- monoclinic zirconia in P2_1/c, pair made of a vacant O site and a Cl atom occupying an O lattice site, charge -2, spin 1/2, on the O site with 4 Zr at a mean 2.21 Å and the O site with 3 Zr at a mean 2.09 Å, about C1 symmetry, nucleus: Zr with 6 O at 2.08 to 2.28 Å, 3.28 Å from the atom with the most spin: DD-PBE0 on HSE06 geometries (remark: not checked against measurements) quadrupole interaction constant eQV_zz/h for zirconium-91 19.2 MHz